Calculated properties

## dissociation of Mo(N(CH3)2)4* into Mo(CH3NCH2)(N(CH3)2)3* and H* on Mo(110) with 14.3 preadsorbed Zn atoms per nm², surface cell area 1.75 nm²
harmonic transition-state theory on optB88-vdW//rev-vdW-DF2 results
remark: the same calculation in rev-vdW-DF2 missed its lab check on clean surfaces' barriers; the barrier may be too high, as the path starts above the reactants' lowest state; may be too fast, as any rise to the separated fragments isn't counted
log10 k_fwd (s⁻¹) at 200 °C: -4.0
log10 k_fwd (s⁻¹) at 300 °C: -1.6
log10 k_fwd (s⁻¹) at 400 °C: 0.2
log10 of the reactive sticking probability at 300 °C: -9.8

## Al(Me-amd)Cl2 adsorbed on Al/Co-terminated CoAl(110), Me-amd: N,N'-dimethylacetamidinate
optB88-vdW//rev-vdW-DF2 results
remark: the same calculation in rev-vdW-DF2 missed its lab check on binding energies
harmonic-oscillator adsorption free energy at 10 Pa, 300 °C: -0.08 eV
harmonic-oscillator adsorption free energy at 10 Pa, 400 °C: 0.25 eV

## gaseous PCl2(NEt2), name: dichloro(diethylamino)phosphine
G0W0@ωB97X-D3(BJ)//ωB97X-D3(BJ) results
vertical ionization energy from occupied level 1 (counted from the HOMO, degenerate levels as one): 9.4 eV
vertical ionization energy from occupied level 2 (counted from the HOMO, degenerate levels as one): 9.8 eV
vertical ionization energy from occupied level 3 (counted from the HOMO, degenerate levels as one): 11.1 eV
vertical ionization energy from occupied level 4 (counted from the HOMO, degenerate levels as one): 11.7 eV
vertical ionization energy from occupied level 5 (counted from the HOMO, degenerate levels as one): 11.9 eV
vertical ionization energy from occupied level 6 (counted from the HOMO, degenerate levels as one): 12.5 eV

## Be-doped rock-salt MgO (4 Be replacing Mg in 16 formula units), one quasi-random cell, (001) film clamped to the lattice of NbN, space group P1, pseudocubic axes a ≤ b, single domain at 0 K and fixed strain
LDA results
remark: the same calculation in r2SCAN+rVV10 missed its lab check; the rock-salt cell is far from its ideal form; the film keeps a shear from its dopants' order; r2SCAN+rVV10 misses the rise in permittivity seen in real (Be,Mg)O films
mean zero-frequency dielectric permittivity ε(0): 12.1
total (electronic + ionic) out-of-plane dielectric constant: 7.87
static relative permittivity along the a axis: 8.96
c-axis static dielectric constant: 7.87

## amorphous SiO2 on amorphous InGaZnO4, O atom (bonded to 1 Ga at 1.89 Å, 1 W at 1.90 Å and 1 In at 2.22 Å; bonded to the added W; 6.3 Å into the amorphous InGaZnO4 from the other interface) at W on Ga's site with added H (charge +3; spin moment 1 μB; 6.8 Å into the amorphous InGaZnO4 from the interface) in a stack
HSE06 ΔSCF results
remark: atoms' shifts narrowly missed their lab check; one small model of the interface; the mean of any spin-split line; includes a wider rearrangement of the stack; an unsure alignment
O 1s core-level shift relative to the same atom in the defect-free structure: 1.32 eV

## clean (10-10) facet of AlN, ordered monolayer of the phosphonic acid C6H2F5O3P (R-PO(OH)2 → RPO3H* + H*, R = pentafluorophenyl, H* on a surface anion), 2-molecule cell, 4.32 molecules/nm²
rev-vdW-DF2 results
remark: this kind of calculation missed its lab check; such changes were mostly too negative; protons moved, so the layer isn't quite the equation's product; the molecules pull a cation off the surface, and may etch it
coating-induced vacuum level shift without band bending: 0.81 eV

## α-gallium nitride, complex formed by a substitutional Ca impurity at the Ga site and a substitutional P impurity at the N site, net spin moment: 0 μB for charge +1, 1 μB for charge 0, metastable defect configuration for charge 0
DD-r²SCAN results
E(+/0) - E_VBM: 1.23 eV
E_CBM - E(+/0): 2.46 eV

## amorphous In-Ga-Zn oxide (In:Ga:Zn = 10:1:1), O atom (bonded to 4 In at 2.13 to 2.28 Å) (the lower in coupling of 2 such), defect-free, quenched sample 6
HSE06 on r²SCAN geometries results
remark: such values missed their lab check; a learned potential made the glass
¹⁷O quadrupole coupling constant (C_Q): -1.91 MHz

## Ge_Hf defect near the interface between amorphous HfO2 and the amorphous SiO2 beneath it, d = 0.1 Å from interface 2 into a-HfO2, local coordination 7 × O
HSE06 results
remark: one site in one model
total spin moment in charge state -2: 0.00 μ_B
d_min of the Ge atom (bond to O, q = -2): 1.888 angstrom
IAO charge on the germanium atom (q = -2): 0.84 e

## CH3CH2I* → C2H5* + I* on Ru(0001) precovered with 9.8 O/nm², surface cell area 1.02 nm²
r²SCAN+rVV10//rev-vdW-DF2 results
remark: the same calculation in rev-vdW-DF2 missed its lab check on clean surfaces' barriers; a structure isn't fully relaxed; any barrier to entering the layer is left out
Ea,app (from the gas-phase reactant): -0.90 eV

## Co(0001) (clean surface), F atom (bonded to W, and to Co of the surface; F-W 1.94 Å, F-surface Co 2.14 Å; one of 2 alike) of intact adsorbed WF6, surface coverage 1.19 nm⁻²
r²SCAN ΔSCF on r²SCAN+rVV10 geometries results
remark: its lab check passed, but had no case like this; partly dissociated, with a bond stretched by over 18%
EB(F 1s) (EF = 0, calibrated to one experimental line): 684.30 eV

## In segregated at the Σ3 (112)[1-10] symmetric tilt grain boundary in fcc Rh, 1 solute atom per 0.71 nm²
r²SCAN results
remark: not checked against measurements
free-surface segregation energy, ΔE_seg^FS, relative to substitutional solute in bulk Rh, for the lowest-energy site on either fracture surface (negative = segregation favored): -1.57 eV

## cluster of 2 Ru atoms on W(110) precovered with 0.5 ML of O at threefold sites in a (2×1) pattern, lowest-energy structure found, surface reactions included
RPBE results
remark: the same calculation in r2SCAN+rVV10 missed its lab check; may include a change of the surface itself; it reacts with the surface, and a lower structure may well be missing
binding energy per atom relative to isolated adatoms (positive = bound): 0.00 eV
excess energy per atom relative to the bulk metal: 1.01 eV

## Al0.67Sc0.33N in the flat-layer P6_3/mmc-type hexagonal structure (planarity imposed), 16.7% of cation sites occupied by Y, epitaxial constraint: wurtzite-phase (0001), biaxial strain +1%, single quasirandom configuration, Al24Sc16Y8N48
r²SCAN results
remark: not checked against measurements
energy referenced to the wurtzite film: 143.7 meV per formula unit

## reaction Rh(CH2CHCH2)(CO)2* → Rh(CH2CHCH2)(CO)* + CO* on Al/Rh-terminated RhAl(110) precovered with 5.9 CH3 per nm², surface cell area 1.01 nm²
harmonic transition-state theory on RPBE//rev-vdW-DF2 results
remark: the saddle has no imaginary mode on a rigid slab; may be too fast, as any rise to the separated fragments isn't counted; the reactant is unbound in this method, so this means little
log10 k_fwd (s⁻¹) at 200 °C: 9.3
log10 k_fwd (s⁻¹) at 300 °C: 9.9
log10 k_fwd (s⁻¹) at 400 °C: 10.3

## c-indium oxide, complex formed by a substitutional C impurity at the O site and a substitutional Ti impurity at the In site, charge +2, spin 1/2, on the In site with 6 O at a mean 2.19 Å, about C1 symmetry, nucleus: In with 5 O at 2.13 to 2.22 Å and 1 C at 2.46 Å, 2.46 Å from the atom with the most spin
HSE06 results
remark: the isotropic part lacks core polarization
isotropic part of the ¹¹⁵In hyperfine interaction: 318 MHz
¹¹⁵In dipolar hyperfine coupling T (A∥ = A_iso + 2T): 28.0 MHz

## layered hexagonal (held flat) Zn0.67Mg0.33O with Ga on 8.33% of the cation sites and compensating vacancies on 4.17% of the cation sites, stress-free, one quasi-random Zn26Mg16Ga4O48 cell
LDA results
remark: not checked against measurements
unit-cell parameter a: 3.394 angstrom
lattice constant c: 4.295 angstrom

## aqueous cleavage of the In-O bond of [In(OH)3-OSi(OH)3]⁻ (a cluster model of a silicate of In) by H2O2 (keeping its O-O bond), plus 3 explicit H2O, etchant conc. 1 M, route beginning with attachment of the incoming group to the metal
ωB97M-V/SMD//B3LYP-D4 results
remark: this method missed its lab check; the metal has fewer neighbors than in many solids, so may react far more easily than its film; the metal may hold too few waters; ωB97M-V's barriers on metals are below measured ones; forms with a further bridge, which can be much lower, were left out
electronic part (gas phase) of the Gibbs activation barrier at 25 °C: -7.7 kJ/mol
continuum solvation component of the Gibbs free energy barrier at 25 °C: 40.9 kJ/mol
ZPE contribution to ΔG‡ at 25 °C: 1.7 kJ/mol
thermal enthalpy part of the Gibbs energy barrier at 25 °C: -3.3 kJ/mol
activation entropy term −TΔS‡ at 25 °C: 7.7 kJ/mol

## solution-phase (aqueous) cleavage of Ge-O in GeH3-OH by the OH⁻ ion, plus 3 explicit H2O, etchant conc. 1 M, proceeding associatively
r²SCAN-D4/SMD//B3LYP-D4 results
remark: this method missed its lab check
Gibbs energy change ΔG for forming the prereaction complex from the separated reactants at 25 °C: 6.3 kJ/mol
G_rel of the Ge–O bond-forming, H-transfer transition state TS1 (25 °C, zero at separated reactants): 32.6 kJ/mol
ΔG of the adduct intermediate with respect to the separate reactants at 25 °C: 28.3 kJ/mol
Gibbs energy of the Ge–O cleavage/H-transfer transition state TS2 at 25 °C relative to the reactants at infinite separation: 31.9 kJ/mol
ΔGPC relative to isolated reactants (T = 25 °C): 4.9 kJ/mol

## bare m-ZrO2(-111) surface, top Zr atom (originally bonded to 6 O) carrying 2 acnac (the surface has 2 H on its O atoms; acnac = 4-iminopent-2-en-2-olate), 1.33 nm² surface cell
r²SCAN+rVV10 results
remark: a state may be metastable
outward displacement of the Zr atom: 0.04 angstrom
number of remaining Zr–surface bonds: 5

## (101)-oriented alpha-cristobalite SiO2 with 4.9 Q3 Si-OH surface sites per nm², band of the C-N stretch of N bonded to C and Mo (mixed with the rock of CH3 bonded to C; skeletal bend at C bonded to three C and N; the lower in wavenumber of 2 such; one mode per cell) at the reacting site after the step O-H* + Mo(NtBu)2(NMe2)2 → O-Mo(NtBu)2(NMe2)* + HNMe2, cell area 1.6 nm²
PBEsol results
remark: not checked against measurements; the product may have lower forms; rough, from few k-points
total in-plane IR intensity per cell (both components added): 250 km/mol

## a C vacancy near the interface of SiO2 on 4H-SiC(1-100), 0.2 Å into the 4H-SiC from interface 2, at a site bonded to 1 O + 3 Si
HSE06 results
remark: one site in one model; shallow levels aren't counted; the defect moves or rebonds away from this site; includes a wider rearrangement of the stack
stable charge state at the VBM of 4H-SiC: 2 e
q(EF = EC), 4H-SiC: 0.00 e

## Ti-N cleavage by F⁻(aq) in TiF3-NHTi(OH)3 (oxidized Ti nitride surface, cluster model), plus 3 explicit H2O, etchant conc. 1 M, route beginning with attachment of the incoming group to the metal
LC-ωPBE-D3(BJ)/SMD//B3LYP-D4 results
remark: this method missed its lab check; no saddle was found, so a constrained structure stands in for it; includes the metal's uptake of water; the metal may hold too few waters; forms with a further bridge, which can be much lower, were left out
ΔG_TS2 relative to the free reactants (Ti-N breaking, T = 25 °C): -64.9 kJ/mol

## low-density non-crystalline InGaZnO4 (mass density 5.24 g/cm³), Ga atom (neighbours O at 1.83, 1.83 and 1.84 Å; nearest metal Zn at 2.89 Å; 1.68 Å from the defect) with the most spin in its sphere at an O vacancy with one H 2.5 Å away (charge 0; as H on metal; the missing O was bonded to 1 Ga and 2 Zn; the metals nearest to the vacant site are Ga at 1.7 Å, Zn at 1.8 Å, Zn at 2.2 Å, Ga at 3.5 Å and Zn at 3.6 Å)
HSE06 on r²SCAN geometries results
remark: a learned potential made the glass; this form is never the stable one in HSE06
l = 0 component of the spin population in the atom's PAW augmentation sphere: 0.058 electrons
p-orbital spin population in the atom's PAW sphere: 0.091 electrons
d-projected spin population within the atomic PAW sphere: 0.012 electrons

## beta-Si3N4 (P63/m), Hf on Si's site next to O on N's site, charge +1, on the N site with 3 Si at 1.73 Å, atom: O with 2 Si at 1.72 to 1.73 Å and 1 Hf at 2.04 Å, part of the defect
r²SCAN ΔSCF results
remark: such values missed their lab check
O 1s core-level binding energy shift relative to substitutional O on the N site in charge state +1: -0.54 eV
initial-state term of ΔEB(O 1s) (reference: O on the N site, defect charge +1): -0.63 eV
final-state contribution to the O 1s core-level shift relative to O on the N site in charge state +1: 0.09 eV

## SiHCl3 adsorbed on fluorinated bixbyite Y2O3(111), with 3.1 bridging F per nm², coverage 0.52 per nm², reacted: split into SiHCl2 (on O and Y) and Cl (on Y), 1 Si-Cl bond opened
ωB97M-V//r²SCAN+rVV10 results
remark: not checked against measurements; other products may be lower
energy of reactive adsorption from the gas phase, negative for exothermic adsorption: -3.29 eV

## adsorbed MoBr4 + adsorbed H → adsorbed MoBr3 + adsorbed HBr on Si-terminated Mo5Si3(110)
optB88-vdW//rev-vdW-DF2 results
remark: the same calculation in rev-vdW-DF2 missed its lab check; the path's real top is probably higher; only an estimate, as no saddle converged
activation barrier with respect to the separately adsorbed reactants: 2.59 eV

## rhombohedral lanthanum aluminate (R-3c, #167), Ar at an interstitial site
r²SCAN with HSE06 band edges results
remark: the carriers may be the host's own; a lower state may be missing
zero-phonon line for hole capture in charge state +1: 2.74 eV
Franck-Condon shift dFC for capture of a hole by a center of charge +1: 2.24 eV
classical barrier for nonradiative hole capture in charge state +1: 0.03 eV

## cubic silver (Ag) (Fm-3m, #225), vacancy-mediated Be diffusion, substitutional on the Ag site, paired with V_Ag
r²SCAN results
Bader charge of Be in the lowest-energy configuration: 0.76 e
magnetic moment of the beryllium atom in the minimum-energy configuration: 0 μ_B
ΔV_rel (ground state): -12.8 Å³
nearest beryllium-silver separation in the lowest-energy state: 2.78 angstrom

## Ni interstitial defect in hydrogenated a-C with 36 at.% H, in the +1 charge state, mean over the most stable site of each cell
r²SCAN results
remark: this method missed its lab check; the glass is a bond-switching model
nearest-neighbour distance from Ni: 1.94 angstrom

## amorphous indium gallium oxide with an atomic In:Ga ratio of 2:1, In atom (with a share of the trapped electrons; neighbours O at 2.15, 2.28, 2.38 and 2.41 Å; nearest metal In at 3.02 Å; 3.02 Å from the defect) at interstitial H (charge -1; as a hydroxyl; nearest metals In at 2.8 Å, In at 2.8 Å, In at 3.0 Å, In at 3.0 Å and In at 3.2 Å)
r²SCAN results
remark: a learned potential made the glass; metals trap two of the electrons, and in HSE06 such forms are almost never as stable as charge +1; includes a lasting rearrangement of the glass
ns(defect) − ns(no defect) within the same atom's sphere: 0.23

## Ti-N scission by HF at an oxidized Ti nitride surface (aqueous, cluster model Ti(OH)3-NH2), plus 3 explicit H2O, etchant conc. 1 M, route beginning with attachment of the incoming group to the metal
LC-ωPBE-D3(BJ)/SMD//B3LYP-D4 results
remark: this method missed its lab check; the metal has fewer neighbors than in many solids, so may react far more easily than its film; the metal may hold too few waters; ωB97M-V's barriers on metals are below measured ones
Gibbs energy of activation at 25 °C taken as the largest increase from the reactants or any preceding minimum: 32.8 kJ/mol
decadic logarithm of the Eyring–Polanyi rate per bond in s⁻¹ at 25 °C with etchant at 1 mol dm⁻³: 7.0